Crystal	Space group	System	Method	Remark	Result
Si8C7Ge	Pmm2	-	DFT (PBEsol)	-	N(E) within ~0.4 eV of EF 0.075 states/eV per atom
Ti₃InN	R-3m	Se substitutional on N, substitution level 1/7	DFT (PBEsol)	doubtful	substitutional energy 3.6 eV
(11-20) Ni₂AgAl₃ surface	P3m1	t_film = 8.3 Å	hybrid DFT (HSE06)	-	computed bandgap energy 0.0 eV
Ba2Ga2Al2Se5S3	P1	-	DFT (r2SCAN)	-	theoretical density 4.056 g/cm3; mean nearest-neighbour distance 2.468 Å; a 6.117 Å; unit cell dimension b 8.006 Å; unit-cell edge length c 8.018 Å; mean separation ⟨d⟩ between sulfur and its 2 closest neighbors 2.282 Å
SrCaO4	C2/m	-	r²SCAN+D4	doubtful: it relaxed to a cell whose proportions differ from the given one's by over 8%	hole conductivity effective mass (directional harmonic mean) 2.554 mₑ
ZnAl2GeN4	I-42m	Bi substituting for Zn, 1 in 5	r²SCAN+D3(BJ)	-	substitutional energy 6.4 eV
RhCoCu₂Al₆	P3m1	-	PET-OMat-S (machine-learned potential)	-	C44 63.94 GPa; ν (Hill average) 0.269; polycrystalline longitudinal elastic wave velocity vl 6.332 km s⁻¹; transverse wave speed cT in a polycrystalline solid 3.559 km s⁻¹; Debye temperature from elastic constants 480.6 K
Hf₄TiS₄Se₆	P3m1	neutral Se self-interstitial, 45-atom supercell, referenced to the pure elements	rVV10	-	defect formation enthalpy ΔHf 1.9 eV